compound  system  functional  remark  result
amorphous Ge33As8Te59  -  r2SCAN with HSE06's shift  a learned potential made the glass  refractive index at 1550 nm 4.259
Ta₀.₅Zr₀.₅O₂.₂₅ glass  -  r2SCAN+rVV10  a learned potential made the glass  density 6.939 g/cm³; Young's modulus 115.677 GPa; mean coordination of the cations 6.240; mean bond length 2.063 Å; formation energy -3.329 eV/atom
Al₀.₅N₀.₅ glass  aluminum-site nickel (Ni_{Al}), mean over sites  DFT-r2SCAN  the same calculation in HSE06 failed its lab check in oxides; a learned potential made the glass  transition level above valence band (+1/0) 0.07 eV; transition level above valence band (0/-1) 0.80 eV; transition level above valence band (-1/-2) 2.46 eV; transition level above valence band (+1/-1) 0.43 eV
Ge₀.₃₂As₀.₀₇Se₀.₆₁ glass  -  r2SCAN+rVV10  a learned potential made the glass; this method failed its lab check; its conductivities tend to be low  Allen-Feldman thermal conductivity (600 K) 0.165 W/(m K)